[HSE06 on r2SCAN geometries] a-In-Ga-O (cation ratio In:Ga = 1:1), O atom (bonded to 3 In and 1 Ga; to 2 In and 1 Ga without the defect; 3.04 Å from the defect) at an O vacancy holding one H (charge +1; as H on metal; the missing O was bonded to 4 In; nearest metals In at 2.2 Å, In at 2.3 Å, In at 2.4 Å, In at 2.5 Å and In at 3.7 Å) (remark: such values missed their lab check; a learned potential made the glass): electric quadrupole coupling constant C_Q of the O-17 nucleus = -3.15 MHz
[HSE06 at r2SCAN's lattice] 4H-silicon carbide, hydrogen interstitial paired with a substitutional magnesium impurity at the silicon site, 4H host, defect with charge -1 and Cs point-group symmetry: H-C bond distance at the defect site = 1.087 Å
[r2SCAN+rVV10] Ru(0001)-(1×1)-H with H in all fcc hollows, C atom (in C11H24N3Zr, which has no bond to the surface; bonded to 3 H and N; C-N 1.44 Å) of reacted ZrCp(NMe2)3 (turned into C11H24N3Zr (with H from the slab, with no bond to the surface)), surface concentration Γ = 0.99 nm⁻² (remark: other products may be lower): minimum bond distance r_min(C–H) = 1.09 Å, longest C–H bond length = 1.10 Å, z coordinate relative to the highest non-hydrogen atom of the slab without adsorbate = 3.9 Å
[r2SCAN] a-InGaZnO4 (cooling rate 3 K/ps), O atom (bonded to 3 In; 3.89 Å from the defect) at an O vacancy holding two H (charge +2; as one H on metal and a hydroxyl; the missing O was bonded to 1 In, 1 Ga and 2 Zn; nearest metals Ga at 1.9 Å, Zn at 2.1 Å, Zn at 2.5 Å, In at 2.6 Å and Ga at 3.5 Å) (remark: such values missed their lab check; a learned potential made the glass; includes a lasting rearrangement of the glass): electric quadrupole coupling constant C_Q of the O-17 nucleus = 3.37 MHz, electric-field-gradient (EFG) asymmetry η = 0.87
[RPBE//rev-vdW-DF2] CH3CH2CH3(ads) on TiSi2(021) (C49 structure, Si termination, a < c < b) (remark: the same calculation in rev-vdW-DF2 missed its lab check): adsorbate binding energy (negative = attractive) = 0.14 eV, reaction energy of formation from gaseous CH4 and gaseous H2 = 1.74 eV
[PBE0-D3(BJ)] gas-phase reaction Ga(nacnac)3 → Ga(nacnac)2 + nacnac, nacnac: N,N'-dimethyl-2,4-pentanediiminato (remark: not checked against measurements): BDE at 298 K = 268.5 kJ/mol, reaction entropy at 298 K and 1 bar = 278 J/(mol K)
[PBEsol] PdSe2Tl2 (Pbam, no. 55), r²SCAN geometry, c < a < b setting (remark: without dispersion, so weakly bound layers or chains may lie too far apart; it has a gap, or nearly one, in some functional, so may be no metal): ⟨vF⟩ = 3.44 ×10⁵ m/s
[ωB97M-V/SMD//B3LYP-D4] second transition state in the aqueous cleavage of the Si-O bond of SiF3-OSi(OH)3 (a cluster model of SiO2) by NH2OH (by its O), 3 further explicit waters, etchant at 1 mol/L, associative path; at this point: Si-O forms: Wiberg bond order between the central Si and the leaving O = 0.64, IAO partial charge of the central Si = 2.00 e, leaving-oxygen IAO charge = -1.03 e, WBI of the forming Si–O bond = 0.07
[transition-state theory on r2SCAN+rVV10] a-SiO2 (4.1 OH/nm²), reaction Ru(chd)(CO)3 → Ru(chd)(CO)2* + CO (Ru(chd)(CO)3 = tricarbonyl(1,3-cyclohexadiene)ruthenium) at a full inhibitor layer of trimethoxy(propyl)silane (bound by Si(nPr)(OMe)3 + H* → SiC5H13O2* + CH4O; 2.8 per nm²), less one molecule per cell,, A = 1.45 nm², P = 10 Pa (remark: not checked against measurements; an unconfirmed saddle; one patch of a glass that a learned potential made; the slab has a lower form; with estimated vibrations): Arrhenius activation energy Ea with the adsorbed state as initial state, T = 250 °C = 1.53 eV, log10(A / s⁻¹) for the reaction from the adsorbed state at 250 °C = 12.6, log10 of the first-order rate constant for reaction of the adsorbed species, in s⁻¹, at 250 °C = -2.2, decadic logarithm of the reverse reaction rate constant, k in s⁻¹, at 250 °C = 11.3, log10 of the reaction probability per surface collision at 250 °C = -14.5
[ωB97M-V//ωB97X-D3(BJ)] gas-phase dissociation RuCpEt(CO)2⁺ → RuEt(CO)2 + Cp⁺ (remark: not checked against measurements): energy of dissociation at 0 K = 4.46 eV
[ωB97M-V//ωB97X-D3(BJ)] the gas-phase ion-pair formation e⁻ + SiEt(NMe2)2 → SiEt(NMe2)⁺ + NMe2⁻ + e⁻ (remark: not checked against measurements): 0 K thermochemical threshold energy = 9.16 eV
[HSE06 on r2SCAN geometries] In-Ga-Zn oxide (amorphous, 2:1:2 metal atomic ratio), metal atom (of those within 4 Å) whose 1s level changes most at an O vacancy (charge +2) (remark: such values missed their lab check; a learned potential made the glass; some sites include a lasting rearrangement of the glass): ⁶⁷Zn nuclear quadrupole coupling constant C_Q (mean absolute value, 5 sites with Zn in that position) = 21.2 MHz, smallest absolute ⁶⁷Zn NQCC (C_Q) of 5 sites with Zn in that position = 18.4 MHz, largest absolute ⁶⁷Zn quadrupole coupling constant C_Q among 5 sites occupied by Zn = 26.3 MHz, 1σ width of the distribution of zinc-67 quadrupolar coupling (C_Q) magnitudes over 5 Zn sites = 3.1 MHz
[r2SCAN+rVV10] Si2N2O on (001)-oriented Si, Si dangling bond (backed by three Si, a centre of the Pb family) near the interface, 0.8 Å into the Si from interface 1, total charge 0, reaction: Si-H + HF → Si-F + H2 (remark: one path at one site in one model; an end point may not be fully relaxed; not checked against measurements): IS energy vs. isolated neutral passivated site + HF(g) = 0.40 eV, E(TS) w.r.t. isolated passivated site (q = 0) + gas-phase HF = 0.74 eV, ΔE of the final state (reference: passivated site alone at q = 0 and free HF) = -0.50 eV, ΔE(∞), reactants and products each at infinite separation = -1.00 eV
[ωB97M-V//r2SCAN+rVV10] monoclinic ZrO2(-111) with 4.5 bridging OH nm⁻², etch step *Zr + *OH + HF(g) + HF(g) → *Zr-F + HF(g) + H2O(g) (HF turning OH into H2O, with a second HF as the proton's relay), surface unit cell of 1.33 nm² (remark: not checked against measurements; no saddle was found; the barrier from the intact adsorbed state is unknown): Ea,overall (largest rise from any state to a later one, incl. desorption) = 1.91 eV
[r2SCAN-D4//ωB97X-D3(BJ)] dissociative electron attachment to gas-phase PbO2 yielding PbO⁻ + O (remark: not checked against measurements): 0 K thermochemical threshold energy = 0.99 eV
[RPBE//rev-vdW-DF2] CH2CH(CH2)O* → CH2CH(CH)O* + H* on Mo(321): activation energy from the adsorbed reactant = 1.18 eV
[r2SCAN+rVV10] polar orthorhombic (Pca21) Hf0.5Zr0.5O2 with Ta on 6.25% of the cation sites and N on 3.12% of the anion sites, stress-free, one quasi-random Hf15Zr15Ta2O62N2 cell, single domain, axis 1 the long one and 3 along the polarization as counted from fluorite (remark: not checked against measurements): piezoelectric coefficient e33 = -1.42 C m⁻², piezoelectric coefficient e31 = -1.77 C m⁻², piezoelectric coefficient e32 = -1.67 C m⁻², piezoelectric coefficient e15 = -0.31 C m⁻², piezoelectric coefficient e24 = 0.70 C m⁻²
[harmonic transition-state theory on optB88-vdW//rev-vdW-DF2] CH2C(O)CHCC* → CH2CCHCC* + O* on the Sc/Si-terminated ScSi(010) surface (lattice constants c < a < b) (remark: the same calculation in rev-vdW-DF2 missed its lab check on barriers; the program warned about an electronic state): log10 of the backward rate constant in site⁻¹ s⁻¹ at 300 °C and unit coverages = -0.2
[ωB97M-V//ωB97X-D3(BJ)] formation of the ZrHCl⁺/H⁻ ion pair in electron collisions with free ZrH2Cl molecules (remark: not checked against measurements; a structure keeps a stray imaginary mode): 0 K thermochemical threshold energy = 9.39 eV
[r2SCAN+rVV10//rev-vdW-DF2] ZrAl3 (zirconium trialuminide) (I4/mmm, no. 139), (101) surface plane, outer planes as cut: Al/Zr/Al/Al at depths of 0.0/0.5/1.0/1.5 Å, axes: 4.0 × 4.0 × 17.3 Å (remark: not checked against measurements): surface energy per unit area (at mid-range chemical potentials) = 1.98 J/m2
[LAK on r2SCAN geometries] Ge (Fd-3m) with As on 1.56% of the Ge sites (6.8×10²⁰ cm⁻³), periodic array of neutral dopants, at the undoped r2SCAN lattice, no spin-orbit coupling, conduction band edge taken at L (remark: the same calculation in HSE06 missed its lab check): Burstein–Moss shift of the undoped host at the same electron concentration in the rigid-band approximation = 0.370 eV, electron effective mass from the plasma frequency (undoped host, rigid bands, same n) = 0.180 m₀, unscreened ħω_p (undoped host, rigid bands, same electron concentration) = 2.29 eV
[HSE06 on r2SCAN geometries] In-Ga-Zn oxide (amorphous, 3:1:2 metal atomic ratio), Ga atom (bonded to 4 O; 3.03 Å from the defect) at interstitial H (charge -1; as a hydroxyl; nearest metals Zn at 2.4 Å, Zn at 2.4 Å, In at 2.6 Å, In at 2.7 Å and In at 2.9 Å) (remark: such values missed their lab check; a learned potential made the glass; the structure isn't a minimum in HSE06; it may ionize in a larger cell; metals trap two of the electrons, and in HSE06 such forms are almost never as stable as charge +1; includes a lasting rearrangement of the glass; the sign means little, as η is near 1): gallium-71 quadrupolar coupling C_Q = -11.9 MHz
[TASK on r2SCAN geometries] ZnO:In (P63mc, [In] = 2.6×10²¹ cm⁻³, 6.25% of Zn sites), neutral dopants in a periodic supercell, undoped r2SCAN lattice parameters, without SOC (remark: the same calculation in HSE06 missed its lab check): calculated ΔEg (undoped host, same electron density, jellium background) = -0.145 eV, blue shift of the absorption edge of the undoped host at the same electron concentration in jellium = 1.833 eV, m*e,opt of the undoped host at matched carrier density with jellium compensation = 0.556 m₀, unscreened ħω_p (undoped host, same electron count, jellium background) = 2.56 eV
[rev-vdW-DF2] a single Ni adatom on bare TiN(111), ending in Ti (remark: the same calculation in r2SCAN+rVV10 missed its lab check on metal adatoms; the program warned about an electronic state): ΔE_ads from the free atom (negative = exothermic) = -4.839 eV